Calculated properties

[harmonic transition-state theory on r²SCAN+rVV10//rev-vdW-DF2] the reaction CCHCCHO* → CCHO* + CHC* on Mo(321) (remark: the same calculation in rev-vdW-DF2 missed its lab check on barriers): log10(kf/s⁻¹) at 200 °C = 8.5, log10(kf/s⁻¹) at 300 °C = 9.3, log10(kf/s⁻¹) at 400 °C = 9.9, log10(k_rev/s⁻¹) at 300 °C, per site at unit coverages = 1.1
[harmonic transition-state theory on r²SCAN+rVV10//rev-vdW-DF2] the reaction WCl5* + SiH3* → WCl4* + SiH3Cl* on Si-terminated tetragonal WSi2(112) (remark: the same calculation in rev-vdW-DF2 missed its lab check on barriers; the saddle is mainly another motion than the bond's breaking; a reactant or product has no intact minimum; further bonds break past the saddle): log10 of the site-normalized forward rate constant in s⁻¹ at unit coverages, 200 °C = 8.2, log10 of the site-normalized forward rate constant in s⁻¹ at unit coverages, 300 °C = 8.7, log10 of the site-normalized forward rate constant in s⁻¹ at unit coverages, 400 °C = 9.0
[harmonic transition-state theory on rev-vdW-DF2] the reaction SiCl3* → SiCl2* + Cl* on Rh(111) (remark: this method missed its lab check on barriers): log10(kf/s⁻¹) at 200 °C = 11.3, log10(kf/s⁻¹) at 300 °C = 11.5, log10(kf/s⁻¹) at 400 °C = 11.6, log10(k_rev/s⁻¹) at 300 °C, per site at unit coverages = 5.3
[harmonic transition-state theory on RPBE//rev-vdW-DF2] loss of one H atom from adsorbed C₂H₅ to the Co/Si-terminated CoSi(100) surface, leaving CH₃CH* and H*: log10(kf/s⁻¹) at 200 °C = 8.1, log10(kf/s⁻¹) at 300 °C = 9.0, log10(kf/s⁻¹) at 400 °C = 9.6, log10(k_rev/s⁻¹) at 300 °C, per site at unit coverages = 12.7
[harmonic transition-state theory on rev-vdW-DF2] the reaction CO* → C* + O* on Ru(10-15) precovered with 8.9 CO per nm², 1.35 nm² cell (remark: this method missed its lab check on clean surfaces' barriers; the layer rearranges into a higher form than its reference, and a lower one may exist; the search may have missed a lower arrangement of the layer): log10(kf/s⁻¹) at 200 °C = 0.9, log10(kf/s⁻¹) at 300 °C = 3.0, log10(kf/s⁻¹) at 400 °C = 4.4, log10(k_rev/s⁻¹) at 300 °C, per site at unit coverages = 4.7
[harmonic transition-state theory on optB88-vdW//rev-vdW-DF2] HF dissociation step (HF* → F* + H*) on PtSi(011) with Si termination in the b < a < c setting (remark: the same calculation in rev-vdW-DF2 missed its lab check on barriers): log10(kf/s⁻¹) at 200 °C = 8.6, log10(kf/s⁻¹) at 300 °C = 9.0, log10(kf/s⁻¹) at 400 °C = 9.3, log10(k_rev/s⁻¹) at 300 °C, per site at unit coverages = -9.2, reactive sticking coefficient at 300 °C (log10) = -2.7
[harmonic transition-state theory on r²SCAN+rVV10//rev-vdW-DF2] surface step Ir(CH₃C(O)CC(CH₃)O)(C₂H₄)₂* → Ir(C₂H₄)₂* + CH₃C(O)CC(CH₃)O* on the Ir(211) surface (remark: the same calculation in rev-vdW-DF2 missed its lab check on barriers): log10(kf/s⁻¹) at 200 °C = 10.5, log10(kf/s⁻¹) at 300 °C = 11.0, log10(kf/s⁻¹) at 400 °C = 11.4, log10(k_rev/s⁻¹) at 300 °C, per site at unit coverages = 1.5
[harmonic transition-state theory on RPBE//rev-vdW-DF2] breakdown of Al(CH₃)₃I already adsorbed on copper (111) into Al(CH₃)₂I* and CH₃* (remark: an adsorbate has partly split): log10(kf/s⁻¹) at 200 °C = 2.5, log10(kf/s⁻¹) at 300 °C = 4.1, log10(kf/s⁻¹) at 400 °C = 5.2
[harmonic transition-state theory on rev-vdW-DF2] reaction Co(CO)* → Co* + CO* on Si-terminated CoSi2(111) precovered with 2.7 Co per nm², supercell area of 1.12 nm² (remark: this method missed its lab check on clean surfaces' barriers; only an estimate, as no saddle converged): log10(kf/s⁻¹) at 200 °C = 2.1, log10(kf/s⁻¹) at 300 °C = 3.8, log10(kf/s⁻¹) at 400 °C = 5.0
[harmonic transition-state theory on RPBE//rev-vdW-DF2] reaction Al(CH3CH(CH2)CH3)(hfac)* → Al(CH3CH(CH2)CH3)* + hfac* on Al-terminated θ-CuAl2(001), hfac: hexafluoroacetylacetonate (remark: the barrier may be too low, as DFT didn't follow the whole path): log10(kf/s⁻¹) at 200 °C = 1.4, log10(kf/s⁻¹) at 300 °C = 3.6, log10(kf/s⁻¹) at 400 °C = 5.1
[harmonic transition-state theory on RPBE//rev-vdW-DF2] the reaction CH3CH(CH3)CH(CH3)CH3* → CH3CH(CH3)C(CH3)CH3* + H* on Al-terminated RuAl(100) (remark: the reactant is unbound in this method, so this means little): log10(kf/s⁻¹) at 200 °C = -9.7, log10(kf/s⁻¹) at 300 °C = -6.0, log10(kf/s⁻¹) at 400 °C = -3.4
[harmonic transition-state theory on optB88-vdW//rev-vdW-DF2] decomposition of adsorbed CHCC to adsorbed CH and adsorbed C2 on Al/Ir-terminated IrAl(110) (remark: the same calculation in rev-vdW-DF2 missed its lab check on barriers): log10(kf/s⁻¹) at 200 °C = 3.1, log10(kf/s⁻¹) at 300 °C = 4.8, log10(kf/s⁻¹) at 400 °C = 6.0, log10(k_rev/s⁻¹) at 300 °C, per site at unit coverages = 2.8
[harmonic transition-state theory on r²SCAN+rVV10//rev-vdW-DF2] loss of one H atom from adsorbed Hf(NH₃) to the Hf/N-terminated HfN(100) surface, leaving Hf(NH₂)* and H* (remark: the same calculation in rev-vdW-DF2 missed its lab check on barriers; the program warned about an electronic state; the barrier may be too low, as DFT didn't follow the whole path): log10(kf/s⁻¹) at 200 °C = 10.3, log10(kf/s⁻¹) at 300 °C = 10.6, log10(kf/s⁻¹) at 400 °C = 10.9, log10(k_rev/s⁻¹) at 300 °C, per site at unit coverages = -3.9
[harmonic transition-state theory on rev-vdW-DF2] the reaction Al(CH3CH(CH2)CH3)F* → Al(CH3CH(CH2)CH3)* + F* on Al/Rh-terminated RhAl(110) (remark: this method missed its lab check on barriers): log10(kf/s⁻¹) at 200 °C = 5.0, log10(kf/s⁻¹) at 300 °C = 6.5, log10(kf/s⁻¹) at 400 °C = 7.5, log10(k_rev/s⁻¹) at 300 °C, per site at unit coverages = 11.6
[harmonic transition-state theory on rev-vdW-DF2] reaction Co(iPr-amd)2* + H* → Co(iPr-amd)* + HiPr-amd* on Al/Co-terminated CoAl(110), HiPr-amd: N,N'-diisopropylacetamidine, iPr-amd: N,N'-diisopropylacetamidinate (remark: this method missed its lab check on barriers; the program warned about an electronic state): log10 of the site-normalized forward rate constant in s⁻¹ at unit coverages, 200 °C = -10.9, log10 of the site-normalized forward rate constant in s⁻¹ at unit coverages, 300 °C = -7.0, log10 of the site-normalized forward rate constant in s⁻¹ at unit coverages, 400 °C = -4.3, log10(k_rev/s⁻¹) at 300 °C, per site at unit coverages = -10.2
[harmonic transition-state theory on r²SCAN+rVV10//rev-vdW-DF2] the reaction AlBr2* → AlBr* + Br* on Al/Sc-terminated Al3Sc(111) (remark: the same calculation in rev-vdW-DF2 missed its lab check on barriers): log10(kf/s⁻¹) at 200 °C = 11.3, log10(kf/s⁻¹) at 300 °C = 11.6, log10(kf/s⁻¹) at 400 °C = 11.7, log10(k_rev/s⁻¹) at 300 °C, per site at unit coverages = 9.5
[harmonic transition-state theory on optB88-vdW//rev-vdW-DF2] the reaction TaBr* + H* → Ta* + HBr* on N-terminated ε-TaN(10-11) (remark: the same calculation in rev-vdW-DF2 missed its lab check on barriers; a much lower path may exist; no saddle, and the path may rise further): log10 of the site-normalized forward rate constant in s⁻¹ at unit coverages, 200 °C = -28.7, log10 of the site-normalized forward rate constant in s⁻¹ at unit coverages, 300 °C = -21.1, log10 of the site-normalized forward rate constant in s⁻¹ at unit coverages, 400 °C = -15.8, log10(k_rev/s⁻¹) at 300 °C, per site at unit coverages = 5.8
[harmonic transition-state theory on rev-vdW-DF2] C₂H₅* decomposition to CH₃* and CH₂* over the Si-terminated (210) facet of TiSi (lattice parameters ordered b < c < a) (remark: this method missed its lab check on barriers): log10(kf/s⁻¹) at 200 °C = -1.1, log10(kf/s⁻¹) at 300 °C = 1.4, log10(kf/s⁻¹) at 400 °C = 3.1, log10(k_rev/s⁻¹) at 300 °C, per site at unit coverages = 0.7
[harmonic transition-state theory on r²SCAN+rVV10//rev-vdW-DF2] surface step CH₃C(CH)O* + O* → CH₃C(C)O* + OH* on the (0001) face of cobalt (remark: the same calculation in rev-vdW-DF2 missed its lab check on barriers): log10 of the site-normalized forward rate constant in s⁻¹ at unit coverages, 200 °C = 0.5, log10 of the site-normalized forward rate constant in s⁻¹ at unit coverages, 300 °C = 2.7, log10 of the site-normalized forward rate constant in s⁻¹ at unit coverages, 400 °C = 4.3, log10(k_rev/s⁻¹) at 300 °C, per site at unit coverages = 8.7
[harmonic transition-state theory on rev-vdW-DF2] dissociation of adsorbed SiClF into SiF* and Cl* on Si-terminated Mo₅Si₃(110) (remark: this method missed its lab check on barriers): log10(kf/s⁻¹) at 200 °C = 3.9, log10(kf/s⁻¹) at 300 °C = 5.5, log10(kf/s⁻¹) at 400 °C = 6.5, log10(k_rev/s⁻¹) at 300 °C, per site at unit coverages = 3.4
[harmonic transition-state theory on optB88-vdW//rev-vdW-DF2] reaction Si2H6* → 2 SiH3* on Si-terminated hexagonal MoSi2(10-11) (remark: the same calculation in rev-vdW-DF2 missed its lab check on barriers; the saddle is mainly another motion than the bond's breaking): log10(kf/s⁻¹) at 200 °C = 2.1, log10(kf/s⁻¹) at 300 °C = 3.8, log10(kf/s⁻¹) at 400 °C = 4.9, log10(k_rev/s⁻¹) at 300 °C, per site at unit coverages = -3.9, reactive sticking coefficient at 300 °C (log10) = -7.3
[harmonic transition-state theory on rev-vdW-DF2] H loss from adsorbed Mo(NH₃) to give Mo(NH₂)* and H* on β-Mo₂N(001) with Mo/N termination (remark: this method missed its lab check on barriers; the barrier may be too low, as DFT didn't follow the whole path): log10(kf/s⁻¹) at 200 °C = 5.3, log10(kf/s⁻¹) at 300 °C = 6.4, log10(kf/s⁻¹) at 400 °C = 7.3, log10(k_rev/s⁻¹) at 300 °C, per site at unit coverages = 1.8
[harmonic transition-state theory on RPBE//rev-vdW-DF2] the reaction CH3CH2CH* → CH3CH2C* + H* on Si-terminated NiSi2(111): log10(kf/s⁻¹) at 200 °C = -1.4, log10(kf/s⁻¹) at 300 °C = 1.2, log10(kf/s⁻¹) at 400 °C = 3.0, log10(k_rev/s⁻¹) at 300 °C, per site at unit coverages = 5.2
[harmonic transition-state theory on optB88-vdW//rev-vdW-DF2] surface reaction cyclo[CH(SiI)CHCHCHCH]* → cyclo[CH(Si)CHCHCHCH]* + I* on a CsCl-type RuSi(110) surface terminated by both Ru and Si (remark: the same calculation in rev-vdW-DF2 missed its lab check on barriers; close to its periodic image, so may depend on the cell's size; the barrier may be far too high, as the path may not begin at the reactant's lowest pose; DFT didn't follow the whole path): log10(kf/s⁻¹) at 200 °C = 7.7, log10(kf/s⁻¹) at 300 °C = 8.5, log10(kf/s⁻¹) at 400 °C = 9.1, log10(k_rev/s⁻¹) at 300 °C, per site at unit coverages = 9.5